r2SCAN+rVV10 gives trigonal Br9CdCs3Pb2 (P-3m1) a band centre from the valence band top (filled shells, Cd 4d) of -7.71 eV, an electrons per atom (filled shells, Br 4p) of 5.6 and a band centre from the valence band top (filled shells, Br 4p) of -1.79 eV. r2SCAN+rVV10 gives orthorhombic Ag2KSe4Ta (Ama2) a band centre from the valence band top (filled shells, Se 4p) of -2.58 eV. r2SCAN+rVV10 gives K3Sr3GaSb4 (P63mc) a band centre from the valence band top (filled shells, Sb 5s) of -8.45 eV, an electrons per atom (filled shells, Sb 5p) of 4.6 and a band centre from the valence band top (filled shells, Sb 5p) of -1.42 eV. r2SCAN+rVV10 predicts that orthorhombic As2Fr2InNa (Ibam) has a band centre from the valence band top (filled shells, As 4p) of -1.26 eV. r2SCAN+rVV10 predicts that rhombohedral In2S5Zn2 (R3m) has a band centre from the valence band top (filled shells, S 3p) of -3.49 eV. r2SCAN+U+rVV10 predicts that Tl2AgMnBr5 (Cmc21) has a band centre from the valence band top (filled shells, Mn 3d) of -3.79 eV, an electrons per atom (filled shells, Br 4p) of 5.5 and a band centre from the valence band top (filled shells, Br 4p) of -2.32 eV. r2SCAN+rVV10 gives trigonal Br6HgKSc (P-31c) a band centre from the valence band top (filled shells, Br 4p) of -1.43 eV. r2SCAN+rVV10 gives hexagonal AgGeLa3Se7 (P63) a band centre from the valence band top (filled shells, Ge 4s) of -9.45 eV, an electrons per atom (filled shells, Ge 4p) of 2.3, an electrons per atom (filled shells, Se 4p) of 4.6 and a band centre from the valence band top (filled shells, Se 4p) of -2.13 eV.